Computed values

[r2SCAN+U] UBe2RbCl8 [R-3]: average Bader charge of Rb = 0.90 e, average Bader charge of Be = 1.73 e, average Bader charge of U = 2.18 e, average Bader charge of Cl = -0.82 e
[r2SCAN+rVV10] CrCuK2S4 [Fddd]: average Bader charge of K = 0.83 e, average Bader charge of Cu = 0.54 e, average Bader charge of Cr = 1.31 e, average Bader charge of S = -0.88 e
[r2SCAN+rVV10] Ag2NaKSe2 [P-3m1]: average Bader charge of K = 0.80 e, average Bader charge of Na = 0.85 e, average Bader charge of Ag = 0.13 e, average Bader charge of Se = -0.95 e
[r²SCAN] Pt6Pd2Ni3 [P-1]: average Bader charge of Ni = 0.47 e, average Bader charge of Pd = 0.00 e, average Bader charge of Pt = -0.24 e
[r²SCAN] TiHf2P2 [P4/mbm]: average Bader charge of Hf = 1.34 e, average Bader charge of Ti = 0.99 e, average Bader charge of P = -1.83 e
[r²SCAN] W3Nb [Fm-3m]: average Bader charge of Nb = 0.80 e, average Bader charge of W = -0.27 e
[r2SCAN+rVV10] C13H8BrNOS [P21]: average Bader charge of C = 0.02 e, average Bader charge of H = 0.09 e, average Bader charge of O = -1.32 e, average Bader charge of N = -1.28 e, average Bader charge of S = 1.77 e, average Bader charge of Br = -0.08 e
[r2SCAN+rVV10] SnBaI4 [C2/m]: average Bader charge of Ba = 1.49 e, average Bader charge of Sn = 0.98 e, average Bader charge of I = -0.62 e
[r2SCAN+rVV10] PdRb4SbCl12 [P4/mmm]: average Bader charge of Rb = 0.88 e, average Bader charge of Pd = 1.02 e, average Bader charge of Sb = 1.99 e, average Bader charge of Cl = -0.54 e
[r2SCAN+rVV10] C8H2O4F4·2H2O [P21/c]: average Bader charge of C = 0.78 e, average Bader charge of H = 0.65 e, average Bader charge of O = -1.24 e, average Bader charge of F = -0.67 e
[r²SCAN] Al2BaAs2O7 [R32]: average Bader charge of Ba = 1.71 e, average Bader charge of Al = 2.57 e, average Bader charge of As = 1.77 e, average Bader charge of O = -1.48 e
[r²SCAN] ZrPd5Al [P4/mmm]: average Bader charge of Zr = 1.81 e, average Bader charge of Pd = -0.76 e, average Bader charge of Al = 1.97 e